Ge5Si2C in Cm, no. 8, neutral germanium antisite on the silicon site (Ge_Si) (site 2 of 2), simulation box of 32 atoms by DFT (PBEsol) => density of electronic states g(E) within roughly 0.4 eV on either side of the Fermi level 0.084 states/eV per atom
FrYPo2 in P6_3/mmc, no. 194 by HSE12s => calculated widest band gap in the vicinity of the Fermi level 1.760 eV, calculated HOMO-LUMO gap 1.760 eV
Au8Ga2Sb in C2/m, no. 12, (110) facet, 7.5 Å thick by rev-vdW-DF2 (remark: doubtful) => density of electronic states g(E) within roughly 0.2 eV on either side of the Fermi level 0.268 states/eV per atom
CsRh2As2 in I4/mmm, no. 139, (101) facet, 3.8 Å thick by DFT (PBEsol) => surface energy 0.98 J/m²
Sc2HfGa in P4/mmm, no. 123, (110) facet, 9.0 Å thick by hybrid DFT (HSE06) (remark: doubtful: it includes the strain energy of another functional's geometry) => surface energy 1.34 J/m²
KNa2P in Pmmn, (100) surface, 14.7 Å film by PBEsol+D3(BJ) => ionization energy 2.69 eV
RbNiBr3 in P6_3/mmc, no. 194, (10-10) facet, 6.3 Å thick by HISS (remark: not the ground state) => largest atomic spin magnetic moment 1.693 μ_B
MgAgBi in F-43m, no. 216, (110) facet, 11.7 Å thick by DFT (r2SCAN) => calculated bandgap 0.00 eV